Calculated properties

regular As-As bond near the Al2O3/As-terminated GaAs(001) interface, 1.5 Å into the GaAs from interface 2, the lower As-terminated (001) face of GaAs against Al2O3, at a site bonded to 1 Al + 1 As + 2 Ga by HISS (remark: one site in one model; a lower state of another sort isn't counted; a charge may be bound only by the small cell; the same calculation in HSE06 missed its lab check) -> thermodynamic charge transition level ε(0/-1) referenced to the GaAs valence band maximum 1.50 eV